Calculated properties

NbMoN2I2 [P-6m2, no. 187] was studied in DFT (LDA) (remark: doubtful: it includes the strain energy of another functional's geometry), where its E_f equals -0.1 eV/atom. Within revPBE, Co3IrSiGe [Pm, no. 6] (remark: doubtful: it includes the strain energy of another functional's geometry) is found to have an E_f of -0.2 eV/atom. Within PET-OMat-S (machine-learned potential), In2AsSb [Cm, no. 8] is found to have an E_f of 0.0 eV/atom. Within DFT-r2SCAN, In3Ga3P4Sb2 [Cm, no. 8] (remark: doubtful: it includes the strain energy of another functional's geometry) is found to have an E_f of -0.3 eV/atom. Within MACE-MPA-0 (machine-learned potential), PbSrRu2O6 [Fm-3m] is found to have an E_f of -1.5 eV/atom. Within DFT (LDA), Ti3NbAl2C2 [P-3m1, no. 164] (ordering with P-3m1 symmetry, 17% of pairs unlike) is found to have an E_f of -0.7 eV/atom. CuCr4VS8 [F-43m, no. 216] was studied in SevenNet-l3i5 (machine-learned potential) (remark: not the ground state), where its E_f equals -0.7 eV/atom. PbGeO2 [P4/nmm, no. 129] was studied in SevenNet-l3i5 (machine-learned potential) (remark: doubtful: it includes the strain energy of another functional's geometry), where its E_f equals -1.0 eV/atom.